[r2SCAN with semicore states] amorphous In2O3 (a-In2O3), 72 In atoms, undefected host, quenched structure no. 1 (remark: such values missed their lab check, which had only other elements; a learned potential made the glass): mean size of the quadrupole coupling C_Q of ¹¹⁵In (over all) = 214 MHz, mean size of the quadrupole coupling C_Q of ¹¹⁵In (over the 35 bonded to 5 O) = 234 MHz, mean size of the quadrupole coupling C_Q of ¹¹⁵In (over the 35 bonded to 6 O) = 195 MHz
[HSE06 on r2SCAN geometries] amorphous InGaZnO4 (a-InGaZnO4), 24 In atoms, undefected host, quenched structure no. 5 (remark: such values missed their lab check, which had only other elements; a learned potential made the glass): mean size of the quadrupole coupling C_Q of ¹¹⁵In (over all) = 194 MHz, mean size of the quadrupole coupling C_Q of ¹¹⁵In (over the 12 bonded to 5 O) = 188 MHz, mean size of the quadrupole coupling C_Q of ¹¹⁵In (over the 11 bonded to 6 O) = 197 MHz
[DFT-r2SCAN] a-In–Ga–Zn–O with cation ratio In:Ga:Zn = 4:2:3, 32 In atoms, undefected host, quenched structure no. 5 (remark: such values missed their lab check, which had only other elements; a learned potential made the glass): mean size of the quadrupole coupling C_Q of ¹¹⁵In (over all) = 199 MHz, mean size of the quadrupole coupling C_Q of ¹¹⁵In (over the 15 bonded to 5 O) = 210 MHz, mean size of the quadrupole coupling C_Q of ¹¹⁵In (over the 16 bonded to 6 O) = 180 MHz
[DFT-r2SCAN] amorphous ternary oxide containing indium and zinc in a mole ratio of 1 to 1, 36 In atoms, undefected host, quenched structure no. 4 (remark: such values missed their lab check, which had only other elements; a learned potential made the glass): mean size of the quadrupole coupling C_Q of ¹¹⁵In (over all) = 202 MHz, mean size of the quadrupole coupling C_Q of ¹¹⁵In (over the 13 bonded to 5 O) = 238 MHz, mean size of the quadrupole coupling C_Q of ¹¹⁵In (over the 23 bonded to 6 O) = 182 MHz
[r2SCAN with semicore states] a-In–Ga–Zn–O with cation ratio In:Ga:Zn = 2:1:2, 28 In atoms, undefected host, quenched structure no. 1 (remark: such values missed their lab check, which had only other elements; a learned potential made the glass): mean size of the quadrupole coupling C_Q of ¹¹⁵In (over all) = 226 MHz, mean size of the quadrupole coupling C_Q of ¹¹⁵In (over the 16 bonded to 5 O) = 231 MHz, mean size of the quadrupole coupling C_Q of ¹¹⁵In (over the 9 bonded to 6 O) = 216 MHz
[r2SCAN with semicore states] a-In–Ga–Zn–O with cation ratio In:Ga:Zn = 4:1:1, 48 In atoms, undefected host, quenched structure no. 4 (remark: such values missed their lab check, which had only other elements; a learned potential made the glass): mean size of the quadrupole coupling C_Q of ¹¹⁵In (over all) = 213 MHz, mean size of the quadrupole coupling C_Q of ¹¹⁵In (over the 18 bonded to 5 O) = 236 MHz, mean size of the quadrupole coupling C_Q of ¹¹⁵In (over the 28 bonded to 6 O) = 202 MHz
[HSE06 on r2SCAN geometries] amorphous In-Zn oxide (In:Zn = 1:3), defect-free (remark: such values missed their lab check, which had only other elements; a learned potential made the glass): mean size of the quadrupole coupling C_Q of ¹¹⁵In (mean over 4 quenched samples) = 199 MHz, mean size of the quadrupole coupling C_Q of ¹¹⁵In (lowest of 4 quenched samples) = 189 MHz, mean size of the quadrupole coupling C_Q of ¹¹⁵In (highest of 4 quenched samples) = 210 MHz, scatter (1σ) of the mean size of the quadrupole coupling C_Q of ¹¹⁵In (over 4 quenched samples) = 9 MHz
[DFT-r2SCAN] a-In–Ga–Zn–O with cation ratio In:Ga:Zn = 1:3:2, 12 In atoms, undefected host, quenched structure no. 7 (remark: such values missed their lab check, which had only other elements; a learned potential made the glass): mean size of the quadrupole coupling C_Q of ¹¹⁵In (over all) = 217 MHz, mean size of the quadrupole coupling C_Q of ¹¹⁵In (over the 7 bonded to 5 O) = 224 MHz, mean size of the quadrupole coupling C_Q of ¹¹⁵In (over the 3 bonded to 6 O) = 241 MHz